First-principles data

Calculations on a Ga atom (bonded to 5 O at 1.87 to 2.04 Å) in a-InGaZnO4 cooled at a rate of 270 × 10¹² K/s (defect-free, quenched sample 4) with LAK on r2SCAN geometries (remark: such values missed their lab check; a learned potential made the glass; the sign means little, as η is near 1) yield a C_Q(⁷¹Ga) of 10.2 MHz.